Calculated properties

* Mg<sub>6</sub>Pd<sub>5</sub>HfBr<sub>36</sub> (No. 5), lithium substituting for magnesium: derived from HSE06, and from the study of a defect (r2SCAN+rVV10, against HSE06's band edges, with one trapped carrier's self-interaction removed) energy separation between the dopant's acceptor level and the closer band edge 0.85 eV
* BaSc<sub>2</sub>S<sub>4</sub> (No. 62): the study of doping limits (r2SCAN, against HSE06's band edges) Fermi-level limit for hole doping, measured upward from the top of the valence band -0.16 eV, E<sub>CBM</sub> − E<sub>pin</sub> for n-type doping -0.41 eV, max(n-type doping limit below CBM, p-type doping limit above VBM) -0.16 eV
* NiTeO<sub>3</sub> (No. 62): r2SCAN+U bulk modulus B 114 GPa
* V<sub>4</sub>SiSb<sub>2</sub> (No. 140): r2SCAN ΔH<sub>f</sub> -0.40 eV/atom